DFT results

Q: What does r²SCAN give for Sr$_{2}$Au$_{4}$ZnAl$_{3}$ in P-4m2?
A: The lightness (L*) is 86, the CIELAB red-green coordinate a* is 0.00, the colour coordinate b* is 0.00 and the CIELAB chroma C* is 0.00.

Q: What does r²SCAN give for Sc$_{2}$Pd$_{3}$Ga$_{2}$ in C2/m?
A: The lightness (L*) is 75, the CIELAB red-green coordinate a* is 5, the colour coordinate b* is 4 and the CIELAB chroma C* is 7.

Q: What does r²SCAN give for CaPd2Cu3 in P6/mmm?
A: The lightness (L*) is 78, the CIELAB red-green coordinate a* is 2, the colour coordinate b* is 7 and the CIELAB chroma C* is 7.

Q: What does r²SCAN give for Cu8ZnIn2 in Immm?
A: The lightness (L*) is 88, the CIELAB red-green coordinate a* is 4, the colour coordinate b* is 15 and the CIELAB chroma C* is 15.